Simulation summary

## sapphire (aluminum(III) oxide), Mg<sub>Al</sub>–V<sub>Al</sub> center
HSE results
remark: Mg_Al–v_Al(0) can rearrange into a lower defect; Mg_Al–v_Al can rearrange into a lower defect; the host may rearrange around v_Al(+1); v_Al can rearrange into a lower defect
E<sub>b</sub> for (Mg<sub>Al</sub>–V<sub>Al</sub>)<sup>0</sup> formed from Mg<sub>Al</sub><sup>-1</sup> + V<sub>Al</sub><sup>+1</sup> (isolated defects minus complex): 0.65 eV

## Pt<sub>2</sub>AuZn<sub>4</sub>(010) surface in Cmmm, #65, outermost layer a half-occupied layer of AuZn<sub>2</sub>, subsurface Pt
r²SCAN results
average surface stress (f<sub>xx</sub> + f<sub>yy</sub>)/2 (positive in tension): 2.6 N/m

## 1:2 ordered perovskite barium magnesium niobium oxide(0001) surface, outermost layer a half-occupied layer of Mg, subsurface BaO<sub>3</sub>
r²SCAN results
E<sub>surf</sub>: 1.2 J/m2

## K<sub>2</sub>In<sub>2</sub>B<sub>2</sub>P<sub>4</sub>O<sub>16</sub>(OH)<sub>2</sub>(120) surface in P-1, #2, outermost layer O, subsurface O and O
r²SCAN results
vertical relaxation of surface oxygen (negative towards the centre of the slab): -0.29 Å

## Dy3AgGeS7 in P63, Fe on Dy's site
r2SCAN with HSE06 band edges results
no-phonon line energy for electron trapping by the defect in charge state 0: 1.95 eV
relaxation energy E<sub>rel</sub> (electron capture, initial charge 0): 0.37 eV
average phonon energy for electron capture in charge state 0: 26 meV
lower bound on the HR factor for electron capture at charge 0: 14.2
classical electron capture barrier for charge state 0: 1.69 eV
PL band maximum ħω_max for radiative capture of a CBM electron in charge state 0: 1.58 eV

## HoMoB4 in Pbam, Ho vacancy
r2SCAN with HSE06 band edges results
remark: further charges may be stable; 4f levels left out
trap level E<sub>t</sub> − E<sub>v</sub> (-2/-3): 0.48 eV
trap depth E<sub>c</sub> − E<sub>t</sub> (-2/-3): 0.03 eV

## C15 LaNi<sub>2</sub> in Fd-3m, #227, dilute Si impurity
r²SCAN results
remark: it replaces Ni; with a chemical potential of -0.3 eV for the replaced atom
solution energy E<sub>sol</sub> (elemental solute reference): -1.01 eV

## rock-salt CaSe in Fm-3m, (110) surface, ending in half a plane of CaSe over CaSe
r2SCAN+rVV10 results
average surface stress (f<sub>xx</sub> + f<sub>yy</sub>)/2 (positive in tension): 0.5 N/m